Simulation summary

- Ni8InSn2 [Immm]: r2SCAN electrons per atom (filled shells, Ni 3d) 8.9, band centre from the Fermi level (filled shells, Ni 3d) -1.68 eV, electrons per atom (filled shells, In 5s) 1.3, band centre from the Fermi level (filled shells, In 5s) -6.88 eV, electrons per atom (filled shells, In 5p) 2.6, band centre from the Fermi level (filled shells, In 5p) -3.84 eV
- L21 Pd2TiSn: r2SCAN electrons per atom (filled shells, Sn 5p) 3.1, band centre from the Fermi level (filled shells, Sn 5p) -3.78 eV
- IrPd2Zn3Ga3 intermetallic [P-62m]: r2SCAN electrons per atom (filled shells, Ir 5d) 8.1, band centre from the Fermi level (filled shells, Ir 5d) -3.22 eV, electrons per atom (filled shells, Pd 4d) 9.4, band centre from the Fermi level (filled shells, Pd 4d) -3.48 eV, electrons per atom (filled shells, Zn 3d) 10, band centre from the Fermi level (filled shells, Zn 3d) -7.53 eV
- Fe2ZrAl [Pmma]: r2SCAN electrons per atom (filled shells, Fe 3d) 6.8, band centre from the Fermi level (filled shells, Fe 3d) -2.48 eV, electrons per atom (filled shells, Zr 4d) 3.2, band centre from the Fermi level (filled shells, Zr 4d) -2.13 eV, electrons per atom (filled shells, Al 3p) 2.5, band centre from the Fermi level (filled shells, Al 3p) -2.92 eV